DFT results

orthorhombic FePt3Ni4 (010) surface (Immm, No. 71), film thickness 3.7 Å / r²SCAN / density of states within about 0.2 eV of the Fermi level 1.006 states/eV per atom / spin polarisation near the Fermi level -67.38 % / largest spin moment on one atom 3.484 μB
monoclinic In2Al (001) surface (C2/c, No. 15), film thickness 6.7 Å / PBEsol+D3(BJ) / density of states within about 0.2 eV of the Fermi level 0.448 states/eV per atom
cubic LaYRuCu (110) surface (F-43m, No. 216), film thickness 12.2 Å / GGA-PBEsol / density of states within about 0.2 eV of the Fermi level 0.629 states/eV per atom
TiRu2Ni3Al4, (110) film, about 8 Å thick, with Si for the outermost Al / r²SCAN / density of states within about 0.2 eV of the Fermi level 0.613 states/eV per atom
tetragonal NiBi2O6 (001) surface (P4_2/mnm, No. 136), film thickness 19.5 Å / DFT-LDA / density of states within about 0.2 eV of the Fermi level 0.480 states/eV per atom / spin polarisation near the Fermi level -5.33 %
NbPd2 (Immm), (010) surface, 9.8 Å film / BLYP / density of states within about 0.2 eV of the Fermi level 0.902 states/eV per atom
hexagonal Fe3As (P6_3/mmc, No. 194) / DFT-LDA / density of states within about 0.2 eV of the Fermi level 1.167 states/eV per atom / spin polarisation near the Fermi level -18.68 % / largest spin moment on one atom 1.804 μB
tetragonal TaNb2Mo3 (P4/mmm, No. 123) / r²SCAN+SOC / density of states within about 0.2 eV of the Fermi level 0.595 states/eV per atom
CaPt2Ga2 (I4/mmm), (100) surface, 6.1 Å film / optB88-vdW (remark: doubtful) / density of states within about 0.2 eV of the Fermi level 0.375 states/eV per atom
rhombohedral Ag2Cu4Al (11-20) surface (R3m, No. 160), film thickness 6.8 Å / r²SCAN (remark: doubtful) / density of states within about 0.2 eV of the Fermi level 0.185 states/eV per atom
monoclinic V5Al2 (100) surface (C2/m, No. 12), film thickness 4.6 Å / HSE / density of states within about 0.2 eV of the Fermi level 0.678 states/eV per atom
tetragonal Y5Cu4Ga (110) surface (P4/mmm, No. 123), film thickness 4.9 Å / r²SCAN (remark: doubtful) / density of states within about 0.2 eV of the Fermi level 1.073 states/eV per atom